Computed values

| compound | space group | system | method | remark | result |
|---|---|---|---|---|---|
| TaW3S5Se3 | P3m1 | Sb substituting for W (site 1 of 3), 1 in 9 | LDA | - | density of states within about 0.4 eV of the Fermi energy 0.273 states/eV per atom |
| YAuCuSi2 | No. 119 | - | r²SCAN | - | volume 17 Å³/atom |
| Hf4Se | - | (100) thin film, approx. thickness 8 Å, Sn instead of the outermost Hf | HSE06 | - | computed energy gap 0.0 eV |
| Ag3NbSe2Te2 | No. 35 | Zn_Ag (site 2 of 2), 1 out of 12 | GGA-PBEsol | - | total spin moment ms of the cell 1 μ_B; max. atomic spin moment ms 0.287 μ_B |
| La3PdCu3 | No. 44 | Cu_La⁰ (12-fold site), 35-atom host supercell, chemical potentials taken from the elemental phases | r²SCAN+D3(BJ)-ATM | - | E_f 3.1 eV |
| Ca3Ir2Ge4 | C2/m | (010) surface, 4.3 Å film | vdW-DF3-opt2 | doubtful | density of states within about 0.2 eV of the Fermi energy 0.532 states/eV per atom |
| ZrPd2In (110) surface | No. 225 | 9.2 Å thin film | HSE06 | - | density of states within about 0.2 eV of the Fermi energy 0.495 states/eV per atom |
| MgPb4S5 | No. 12 | Sb_Pb (site 1 of 2), 1 out of 12 | r²SCAN | - | substitutional energy 1.8 eV |
| RbAuF6 | No. 148 | V_F⁰, 24-atom supercell | GGA-PBEsol | - | total spin moment ms of the cell 1 μ_B; max. atomic spin moment ms 0.380 μ_B |
| GeTe2 | - | (001) film, about 12 Å thick, with Se for the outermost Te | GGA-PBEsol | - | ionization potential (IP) 5.2 eV |
| HPN2 | P212121 | - | HSE06 | - | computed Eg (direct) 6.309 eV |
| Ba2MgS2I2 (100) surface | No. 139 | 7.4 Å thin film | HSE06 | - | electron affinity (EA) 2.1 eV |
| Ta2Al | No. 141 | - | r²SCAN+SOC | doubtful: the average over energy may be far from the value at the Fermi level itself, and can even change the other way | density of states within about 0.4 eV of the Fermi energy 0.475 states/eV per atom |
| D022 niobium trialuminide | No. 139 | V_Nb⁰, niobium-rich, 36 atoms/cell | r²SCAN | - | E_f 3.0 eV |
| lutetium oxybromide (LuOBr) | - | Te_Br in a sheet, 12.5% Te-doped | LAK | doubtful | WF 5.8 eV |
| Nb3GaC2 | No. 194 | Zr_Nb (3-fold site), 1 out of 24 | TM | doubtful: it includes the strain energy of another functional's geometry | substitutional energy -0.3 eV |